DFT results

formula & space group & system & functional & remark & result \\
\hline
layer of H adatoms on the (0001) surface of Ti$_{5}$Si$_{3}$ with mixed Si-Ti termination & - & 1.44 nm² cell & rev-vdW-DF2 & not checked against measurements; lies above a mixture of thinner and denser layers in rev-vdW-DF2; the program warned about an electronic state & mean reaction energy per adsorbate for forming the adlayer from H$_{2}$(g), at 10.4 nm⁻² -0.50 eV; mean reaction energy per adsorbate for forming the adlayer from H$_{2}$(g), at 16.7 nm⁻² -0.35 eV \\
isolated system of one neutral helium atom and one neutral sodium atom & - & lowest electronic state found, relative to the separate atoms & scalar-relativistic LDA & not checked against measurements & interaction energy ΔE$_{int}$ at 0.05 Å 4642.0 eV; interaction energy ΔE$_{int}$ at 0.07 Å 2991.8 eV; interaction energy ΔE$_{int}$ at 0.1 Å 1814.2 eV; interaction energy ΔE$_{int}$ at 0.125 Å 1290.4 eV; interaction energy ΔE$_{int}$ at 0.15 Å 955.3 eV; interaction energy ΔE$_{int}$ at 0.2 Å 565.0 eV \\
RuB2-type OsB$_{2}$ & - & r2SCAN structure, axes a < c < b & r²SCAN + spin-orbit coupling + Boltzmann transport with a constant mean free path & not checked against measurements & transverse orbital magnetoresistance Δρ/ρ at Bλ = 100 T nm (averaged over three axes) 0.49 %; transverse orbital magnetoresistance Δρ/ρ at Bλ = 1000 T nm (averaged over three axes) 24 %; longitudinal orbital MR (three-axis average, field × mean free path = 100 T nm) 0.14 %; longitudinal orbital MR (three-axis average, field × mean free path = 1000 T nm) 6.2 % \\
a free-standing (010) film of 8 cation layers cut from non-polar orthorhombic (Pbcn) Hf0.5Zr0.5O2 & - & indexed on a 4.9 × 5.7 × 5.2 Å cell, Hf and Zr in alternate planes, bare & r²SCAN on r²SCAN+rVV10 geometries & not checked against measurements & surface energy γ (mean of both faces) 1.42 J m-2; energy above the bulk monoclinic (P21/c) polymorph 393.8 meV per cation; E(parent bulk) − E(monoclinic P21/c bulk) 107.4 meV per cation; absolute vacuum-level difference between the two surfaces 0.48 eV \\
gas-phase reaction SeH(OMe) → SeH + OMe & - & - & ωB97M-V//PBE0-D3(BJ) & not checked against measurements & ΔH$_{diss}$(298 K) of the bond 204.8 kJ mol⁻¹; reaction Gibbs energy, Δ$_{r}$G, at T = 298 K and p = 1 bar 163 kJ mol⁻¹; reaction Gibbs energy, Δ$_{r}$G, at T = 500 K and p = 1 bar 135 kJ mol⁻¹; reaction Gibbs energy, Δ$_{r}$G, at T = 700 K and p = 1 bar 107 kJ mol⁻¹ \\
NiAl & Pm$\bar{3}$m, #221 & free-standing (110) slab, 0.2 nm thick,, 1 atomic layer, 300 K, current along [001] & r²SCAN & not checked against measurements & ballistic conductance per width G/W at -0.2 eV relative to the Fermi level 2.60 G₀/nm; ballistic conductance per width G/W at -0.1 eV relative to the Fermi level 2.28 G₀/nm; ballistic conductance per width G/W at +0.1 eV relative to the Fermi level 2.14 G₀/nm; ballistic conductance per width G/W at +0.2 eV relative to the Fermi level 2.25 G₀/nm \\
gas-phase SiHCl$_{2}$Br fragmenting into SiCl$_{2}$Br and atomic hydrogen & - & - & CCSD(T)//ωB97X-D3(BJ) & not checked against measurements & dissociation energy at 0 K 3.88 eV \\
GaAl$_{7}$N$_{8}$ & Cm, #8 & interstitial Cl ($\mathrm{Cl_{i}}$), an ordered alloy & HSE & - & d$_{min}$(Cl–N), q = +1 1.68 Å; d$_{min}$(Cl–Al), q = -1 2.18 Å \\